Calculated properties

## CH2CHCH + O → CHCHCH + OH reaction with all species adsorbed on Rh(100)
RPBE//rev-vdW-DF2 results
remark: not checked against measurements
reaction energy relative to isolated adsorbed species, without coadsorbate interactions: -0.36 eV

## amorphous SiO2 surface with an OH density of 4.1 nm⁻², reaction O-H* + O-Ta(NMe2)4* → (O)2Ta(NMe2)3* + HNMe2 (later ligand exchange; following O-H* + Ta(NMe2)5 → O-Ta(NMe2)4* + HNMe2; the grafted Ta is bonded to one O of the surface), A = 1.45 nm² per surface cell
RPBE//r2SCAN+rVV10 results
remark: not checked against measurements; one patch of a glass that a learned potential made
ΔE_rxn (separated products): -0.60 eV
reaction energy to the separated products at the best site found: -0.54 eV
ΔE_r to the adsorbed product state, prior to desorption: -0.57 eV
energy required to desorb the gaseous product: -0.03 eV